Q: What does PET-OMat-S (machine-learned potential) give for Pb$_{3}$Si$_{2}$C$_{3}$ (P3m1)?
A: The ΔE$_{f}$ is 0.9 eV atom⁻¹.

Task: estimate the PET-OMat-S+D3(BJ) (machine-learned potential) result for In$_{2}$AlPAs$_{2}$ (I-4m2) (lattice fixed to that of In$_{2}$GaPAs$_{2}$).
Answer: elastic constant C$_{44}$ 40.71 GPa, Hill-averaged Poisson ratio 0.289, longitudinal sound speed in the polycrystalline material 4.642 km s⁻¹, shear sound speed (polycrystalline) 2.529 km s⁻¹ and Debye temperature from elastic constants 284.8 K

Task: estimate the MACE-MPA-0 (machine-learned potential) result for TiTaSi$_{2}$ (P-6m2).
Answer: atomic volume 15 Å³ per atom

Task: estimate the r²SCAN result for Nb$_{2}$Mo$_{4}$Co$_{7}$ (R3m).
Answer: magnetic moment per atom 0.9 μ_B/atom

Q: What does LDA (VWN) give for Pb$_{4}$SSe$_{2}$Te (C2/m) (+2% axial strain along [010] at fixed cross-section) (remark: doubtful: the gap is so narrow that the bands may be inverted)?
A: The hole effective mass m$_{h}$* harmonically averaged over directions is 0.117 m_e.

Task: estimate the GGA-PBE result for Ba$_{2}$SbVO$_{6}$ (P4/mmm) (treated as non-magnetic) (remark: doubtful: the average over energy may be far from the value at the Fermi level itself, and can even change the other way).
Answer: near-Fermi-level density of states (DOS, window half-width ≈ 0.4 eV) 0.407 states/eV per atom

Q: What does GGA-PBEsol give for ZnGeSi2P4 (I-4)?
A: The calculated density is 3.456 g cm⁻³, the mean nearest-neighbour (NN) spacing is 2.289 angstrom, the a is 5.691 angstrom, the c-axis length is 9.438 angstrom and the average nearest-neighbor distance at the 4-coordinate Zn site is 2.388 angstrom.

Task: estimate the r²SCAN result for CdTi$_{4}$P$_{4}$S (I4/mmm).
Answer: calculated bandgap 0.0 eV

Q: What does r2SCAN+D3(BJ)-ATM+SOC give for MoSTe (P6$_{3}$mc)?
A: The elastic constant C$_{33}$ is 51.84 GPa, the elastic constant C$_{44}$ is 17.54 GPa and the Hill-averaged Poisson ratio is 0.210.

Task: estimate the LAK result for TaN (P-6m2) (lattice fixed to that of VN).
Answer: near-Fermi-level density of states (DOS, window half-width ≈ 0.2 eV) 0.032 states/eV per atom

Q: What does GGA-PBEsol give for KAg$_{2}$BN$_{2}$ (I4/mmm)?
A: The ΔE$_{f}$ is 0.1 eV atom⁻¹.

Task: estimate the PBE+D3(BJ) result for ScSbSe$_{2}$Te (R3m) (under biaxial strain of -0.8% in the (0001) plane).
Answer: atomic volume 26 Å³ per atom

Q: What does GGA-PBEsol give for Ca$_{3}$CTe (Pm-3m)?
A: The atomic volume is 24 Å³ per atom.

Q: What does r²SCAN give for ZrCo$_{3}$P$_{2}$ (P6/mmm) (remark: doubtful: it includes the strain energy of another functional's geometry)?
A: The ΔE$_{f}$ is -0.7 eV atom⁻¹.

Q: What does LDA give for Ag$_{2}$CuAl$_{9}$ (P4/mmm)?
A: The near-Fermi-level density of states (DOS, window half-width ≈ 0.4 eV) is 0.363 states/eV per atom.

Q: What does GGA-PBEsol give for ScFeBC (P4mm)?
A: The atomic volume is 11 Å³ per atom.